[PBEsol] HfNbPd (P4/nmm), (100) surface, 6.8 Å film: average DOS within approximately ±0.2 eV of the Fermi level = 1.064 states/eV per atom
[HISS] La3Cu (100) (Imm2), t_film = 3.6 Å: average DOS within approximately ±0.2 eV of the Fermi level = 0.845 states/eV per atom
[r²SCAN] TiNb4 (C2/m), (100) surface, 6.7 Å film: average DOS within approximately ±0.2 eV of the Fermi level = 1.174 states/eV per atom
[PBEsol] BaMnCoP2, (100) film, about 8 Å thick, with Ti for the outermost Mn: average DOS within approximately ±0.2 eV of the Fermi level = 0.748 states/eV per atom, spin polarization ratio near the Fermi energy = 2.81 %, largest on-site spin moment = 1.647 μB
[PBEsol] SmCo2Ge2 (I4/mmm): average DOS within approximately ±0.2 eV of the Fermi level = 2.009 states/eV per atom, spin polarization ratio near the Fermi energy = 74.04 %, largest on-site spin moment = 5.519 μB
[PBEsol] MnGaSn (001) (I4/mmm), t_film = 12.2 Å: average DOS within approximately ±0.2 eV of the Fermi level = 0.731 states/eV per atom, spin polarization ratio near the Fermi energy = 23.02 %, largest on-site spin moment = 2.309 μB
[HSE06] YbCuAs2 (P4/nmm), (100) surface, 5.8 Å film: average DOS within approximately ±0.2 eV of the Fermi level = 0.673 states/eV per atom
[PBEsol] LaGa6 (101) (P4/nbm), t_film = 7.1 Å: average DOS within approximately ±0.2 eV of the Fermi level = 0.454 states/eV per atom